DFT results

Within HSE06 ΔSCF on r2SCAN geometries, a complex of carbon on the oxygen site and carbon on the oxygen site in alpha-alumina (charge -2, atom: C with 4 Al at 1.86 to 2.20 Å and 1 C at 1.90 Å, part of the defect) (remark: such values missed their lab check) is found to have a core-level C 1s binding-energy shift (relative to C on Al's site at charge +1) of -12.52 eV.